Computed values

According to DFT-r2SCAN, cubic SrTiO3 (Pm-3m) containing 2.1×10²¹ cm⁻³ substitutional Ge on Ti sites (12.5% site fraction) (periodic array of neutral dopants, at the undoped r2SCAN lattice, no spin-orbit coupling) (remark: not checked against measurements) has a shift of the lowest split CBM level upon doping of -26.558 eV, a lowest-sublevel spectral weight of the split conduction band minimum (CBM) of 8 %, a dopant-induced shift of the second-lowest CBM sublevel of 0.059 eV, a Bloch spectral weight of the next-to-lowest level of the split CB edge of 67 %, an energy shift due to doping of the third-lowest-lying level of the split conduction band bottom of 0.447 eV and a spectral weight of level 3 (third-lowest in energy) of the split conduction band edge of 22 %.
According to LAK on r2SCAN geometries, SiGe:Mn (F-43m, N_Mn = 7.3×10²⁰ cm⁻³, 3.12% of Ge sites) (ordered alloy, periodic array of neutral dopants, at the undoped r2SCAN lattice, no spin-orbit coupling) (remark: not checked against measurements; its carriers are neither clearly free nor bound) has a doping-induced shift of the lowest level of the split conduction band edge (minority spin) of -0.080 eV, a minority-spin CB edge spectral weight in the lowest split component of 74 %, a minority-spin CB edge shift (doped − undoped), second-lowest split level of 0.114 eV, a minority-spin spectral weight carried by the second-lowest level arising from the splitting of the conduction band minimum (CBM) of 7 %, a doping-induced shift of the third-lowest level into which the conduction band edge splits, minority spin of 0.500 eV and a spectral weight of the third-lowest level into which the conduction band edge splits, minority spin of 12 %.
At the HSE06 on r2SCAN geometries level, InP:B (F-43m, N_B = 6.1×10²⁰ cm⁻³, 3.12% of In sites) (periodic array of neutral dopants, at the undoped r2SCAN+rVV10 lattice, no spin-orbit coupling) (remark: not checked against measurements) shows a shift of the lowest split CBM level upon doping of -0.151 eV, a lowest-sublevel spectral weight of the split conduction band minimum (CBM) of 89 %, a dopant-induced shift of the second-lowest CBM sublevel of 0.619 eV and a Bloch spectral weight of the next-to-lowest level of the split CB edge of 9 %.
At the LAK on r2SCAN geometries level, 4H-SiC (P63mc) with a substitutional Ti concentration of 3.0×10²¹/cm³ (6.25% of C lattice sites) (periodic array of neutral dopants, site beside 4 Si (quasi-cubic), at the undoped r2SCAN lattice, site symmetry m, no spin-orbit coupling) (remark: not checked against measurements; the structure may be peculiar to so small a cell; the conduction band edge is ill-defined) shows a shift of the lowest split CBM level upon doping of -1.376 eV, a lowest-sublevel spectral weight of the split conduction band minimum (CBM) of 10 %, a dopant-induced shift of the second-lowest CBM sublevel of -0.245 eV, a Bloch spectral weight of the next-to-lowest level of the split CB edge of 20 %, an energy shift due to doping of the third-lowest-lying level of the split conduction band bottom of -0.100 eV and a spectral weight of level 3 (third-lowest in energy) of the split conduction band edge of 17 %.
According to DFT-r2SCAN, tellurium-doped GaAlAs2 (P-4m2) with [Te_As] = 1.4×10²¹ cm⁻³ (6.25% of that sublattice) (ordered alloy, periodic array of neutral dopants, at the undoped r2SCAN lattice, no spin-orbit coupling) (remark: not checked against measurements) has a shift of the lowest split CBM level upon doping of -0.085 eV, a lowest-sublevel spectral weight of the split conduction band minimum (CBM) of 50 %, a dopant-induced shift of the second-lowest CBM sublevel of -0.045 eV and a Bloch spectral weight of the next-to-lowest level of the split CB edge of 49 %.
According to TASK on r2SCAN+rVV10 geometries, 2H-WSe2 (P63/mmc) with Re on 2% of the W sites (3.2×10²⁰ cm⁻³) (bulk layered crystal, periodic array of neutral dopants, at the undoped r2SCAN+rVV10 lattice, site symmetry mm2, no spin-orbit coupling) (remark: not checked against measurements; another form is close in energy, and other methods may prefer it) has a change in energy on doping of the lowest component of the split majority-spin conduction band edge of -0.528 eV, a spectral weight of the lowest majority-spin level of the split conduction band minimum of 8 %, a doping-induced shift of the second-lowest sublevel of the split conduction band edge (majority spin) of 0.018 eV and a spectral weight of the second-lowest level into which the conduction band edge splits, majority spin of 87 %.
At the DFT-r2SCAN level, MgZnO2 (Pmc21) with 12.5% of the Zn sites occupied by Nb (2.6×10²¹ cm⁻³) (ordered alloy, periodic array of neutral dopants, at the undoped r2SCAN lattice, site symmetry m, no spin-orbit coupling) (remark: not checked against measurements; the host is distorted throughout the cell; another form is close in energy, and other methods may prefer it; the conduction band edge is ill-defined) shows a doping-induced shift of the lowest level of the split conduction band edge (minority spin) of -0.776 eV, a minority-spin CB edge spectral weight in the lowest split component of 55 %, a minority-spin CB edge shift (doped − undoped), second-lowest split level of 1.358 eV and a minority-spin spectral weight carried by the second-lowest level arising from the splitting of the conduction band minimum (CBM) of 31 %.
At the TASK on r2SCAN geometries level, cubic SrTiO3 (Pm-3m) containing 2.1×10²¹ cm⁻³ substitutional Ce on Ti sites (12.5% site fraction) (periodic array of neutral dopants, at the undoped r2SCAN lattice, no spin-orbit coupling) (remark: not checked against measurements; forms that distort the whole host were lower) shows a shift of the lowest split CBM level upon doping of 0.091 eV, a lowest-sublevel spectral weight of the split conduction band minimum (CBM) of 62 %, a dopant-induced shift of the second-lowest CBM sublevel of 0.708 eV and a Bloch spectral weight of the next-to-lowest level of the split CB edge of 33 %.
According to TASK on r2SCAN geometries, AlP:C (F-43m, [C] = 1.5×10²¹ cm⁻³, 6.25% of the P sublattice) (periodic array of neutral dopants, at the undoped r2SCAN lattice, no spin-orbit coupling) (remark: not checked against measurements) has a shift of the lowest split CBM level upon doping of 0.063 eV, a lowest-sublevel spectral weight of the split conduction band minimum (CBM) of 66 %, a dopant-induced shift of the second-lowest CBM sublevel of 0.257 eV and a Bloch spectral weight of the next-to-lowest level of the split CB edge of 32 %.
According to LAK on r2SCAN+rVV10 geometries, Br-substituted 2H-WSe2 (P63/mmc, 1.56% of Se replaced, N_Br = 5.0×10²⁰ cm⁻³) (bulk layered crystal, periodic array of neutral dopants, at the undoped r2SCAN+rVV10 lattice, no spin-orbit coupling) (remark: not checked against measurements) has a change in energy on doping of the lowest component of the split majority-spin conduction band edge of -0.126 eV, a spectral weight of the lowest majority-spin level of the split conduction band minimum of 46 %, a doping-induced shift of the second-lowest sublevel of the split conduction band edge (majority spin) of -0.046 eV and a spectral weight of the second-lowest level into which the conduction band edge splits, majority spin of 40 %.
According to TASK on r2SCAN geometries, 3C-SiC (F-43m) with Se on 6.25% of the C sites (3.0×10²¹ cm⁻³) (periodic array of neutral dopants, at the undoped r2SCAN lattice, no spin-orbit coupling) (remark: not checked against measurements) has a shift of the lowest split CBM level upon doping of -1.450 eV, a lowest-sublevel spectral weight of the split conduction band minimum (CBM) of 32 %, a dopant-induced shift of the second-lowest CBM sublevel of 0.080 eV and a Bloch spectral weight of the next-to-lowest level of the split CB edge of 66 %.
According to TASK on r2SCAN geometries, GaSb (F-43m) with B on 3.12% of the Ga sites (5.5×10²⁰ cm⁻³) (periodic array of neutral dopants, at the undoped r2SCAN+rVV10 lattice, no spin-orbit coupling) (remark: not checked against measurements) has a shift of the lowest split CBM level upon doping of -0.169 eV, a lowest-sublevel spectral weight of the split conduction band minimum (CBM) of 75 %, a dopant-induced shift of the second-lowest CBM sublevel of 0.179 eV and a Bloch spectral weight of the next-to-lowest level of the split CB edge of 22 %.
At the r2SCAN on r2SCAN+rVV10 geometries level, Tc-substituted 2H-WSe2 (P63/mmc, 4.17% of W replaced, N_Tc = 6.7×10²⁰ cm⁻³) (bulk layered crystal, periodic array of neutral dopants, at the undoped r2SCAN+rVV10 lattice, site symmetry mm2, no spin-orbit coupling) (remark: not checked against measurements; another form is close in energy, and other methods may prefer it) shows a change in energy on doping of the lowest component of the split majority-spin conduction band edge of -0.589 eV, a spectral weight of the lowest majority-spin level of the split conduction band minimum of 10 %, a doping-induced shift of the second-lowest sublevel of the split conduction band edge (majority spin) of -0.051 eV, a spectral weight of the second-lowest level into which the conduction band edge splits, majority spin of 11 %, a majority-spin shift of the third-lowest conduction-band-edge sublevel upon doping of -0.006 eV and a third-lowest split CB-edge level spectral weight, majority spin of 36 %.